Computed values

We ran r²SCAN on KScZr2O6 (No. 38) and found that its computed minimum direct band gap is 4.283 eV.

We ran GGA-PBEsol on HfCo5NiGe6 (Cmm2) (+2.25% uniaxial strain along [100], other dimensions held) and found that its electronic DOS in a window of about ±0.4 eV centered on the Fermi energy is 0.727 states/eV per atom, its spin polarization P close to the Fermi level is 1.76 %, its largest on-site spin moment is 0.214 μ_B, its ΔE vs. the undeformed cell is 5.722 meV per atom and its uniaxial stress (tension positive) is 6.410 GPa.

When TiSiO4 (R-3m) (on the lattice of GeSiO4) is calculated with GGA-PBE, the average nearest-neighbor distance is 1.658 Å and the average distance from the Ti site to its 4 nearest neighbors is 1.742 Å.

We ran r²SCAN on TiS (titanium monosulfide) (No. 216) and found that its electronic DOS in a window of about ±0.2 eV centered on the Fermi energy is 1.290 states/eV per atom, its mean carrier speed at the Fermi energy is 2.134 10⁵ m/s, its spin polarization P close to the Fermi level is 59.31 % and its largest on-site spin moment is 1.088 μ_B.

When Fe2Ga3Al3 (No. 10) is calculated with GGA-PBE, the formation enthalpy is -0.28 eV atom⁻¹.

When Ru3Ni (No. 187) (+1% biaxial strain in the (0001) plane) is calculated with GGA-PBEsol, the computed energy band gap is 0.00 eV.

When β-tin silicon (No. 141) (+3% uniaxial strain along [110]) is calculated with GGA-PBE, the electronic DOS in a window of about ±0.2 eV centered on the Fermi energy is 0.356 states/eV per atom, the mean carrier speed at the Fermi energy is 12.80 10⁵ m/s and the uniaxial stress (tension positive) is 5.135 GPa.

We ran GGA-PBE on TiNb4C2N3 (No. 166) and found that its V/N is 10.8 A^3/atom.